Computed values

DFT-r2SCAN predicts that the fluorine interstitial in Al₈SbAs₇ (F4̄3m) (an ordered alloy) has a QTAIM charge of the F atom with the defect in the +1 charge state of -0.90 e and a QTAIM charge of the F atom with the defect in the -1 charge state of -1.01 e.